DFT results

PBE gives the (100) face of tetragonal LaZn2InAs (#129) (4.7 Å thick layer) a nearest-neighbor distance averaged over all atoms of 2.799 Å, an extent of the slab's atomic coordinates along the surface normal of 2.892 Å and a minimum nearest-neighbour distance of 2.680 Å.